Simulation summary

N diffusion along the Σ11 (113)[1-10] symmetric tilt grain boundary in bcc Mo by r2SCAN (remark: this method missed its lab check) -> activation energy including any defect formation (along [1-10]) 1.31 eV, activation energy including any defect formation (along [33-2]) 3.35 eV, activation energy in the easiest direction minus the bulk's 0.52 eV, activation energy in the easiest direction minus the bulk's, plus the segregation energy -2.01 eV